Task: estimate the HSE06-D3(BJ)//r2SCAN+rVV10 result for the reaction N-H* + MoCl5 → N-MoCl4* + HCl at a full inhibitor layer of trichloro(propyl)silane (bound by Si(nPr)Cl3 + H* → SiC3H7Cl2* + HCl; 2.6 per nm²) on amorphous Si3N4 with 4.3 NH2 and 4.3 NH per nm² (1.16 nm² cell) (remark: not checked against measurements; from a constrained structure, not a true saddle; its edge-sharing tetrahedra may be unusually reactive; its electronic state is in doubt; one patch of a glass that a learned potential made; the slab has a lower form).
Answer: ETS − EIS, with the adsorbed state as initial state (IS) 1.60 eV

Q: What does r2SCAN molecular dynamics give for one impact of a neutral 4 eV Xe atom on pristine platinum (111) surface (45° off normal, 0 K slab, initial line of flight 1.17 and 1.94 Å from two outermost-layer Pt atoms) (remark: not checked against measurements; one trajectory, not a mean)?
A: The KE of reflected Xe is 2.28 eV, the percentage of initial kinetic energy retained by the reflected xenon is 57.0 %, the polar exit angle θf of scattered Xe, measured from the normal is 51 deg and the angular deflection of the scattered xenon from its initial direction is 85 deg.

Q: What does r2SCAN meta-GGA give for an O atom (bonded to 2 In and 1 Ga; 1.62 Å from the defect) at an O vacancy holding two H (charge +2; as one H on metal and a hydroxyl; the missing O was bonded to 1 In, 2 Ga and 1 Zn; nearest metals Ga at 1.7 Å, Ga at 2.2 Å, In at 2.4 Å, Zn at 2.5 Å and Zn at 3.6 Å) in amorphous InGaZnO_x (In/Ga/Zn molar ratio 1/2/1) (remark: such values missed their lab check; a learned potential made the glass)?
A: The NQCC C_Q for ¹⁷O is 4.14 MHz and the asymmetry parameter η of the electric field gradient tensor is 0.55.

Q: What does r2SCAN+rVV10 give for one CO2 molecule in SiO2 glass of ordinary density modelled by the bond-switching method (guest stationary in the most stable position of one cell, its centre 2.98 Å from the nearest atom of the empty glass, nearest guest–host pair O–O at 2.85 Å) (remark: the glass is a bond-switching model)?
A: The harmonic wavenumber ν̃ of the highest-frequency guest mode in a rigid glass matrix is 2410 cm^-1, the harmonic vibrational frequency of the guest's 2nd highest mode with the glass atoms frozen is 1350 cm^-1, the 3rd highest harmonic vibrational wavenumber of the guest in the rigid glass is 640 cm^-1, the 4th highest harmonic frequency of the guest (host atoms fixed) is 630 cm^-1, the 5th highest harmonic frequency of the guest (host atoms fixed) is 110 cm^-1 and the 6th highest harmonic frequency of the guest (host atoms fixed) is 80 cm^-1.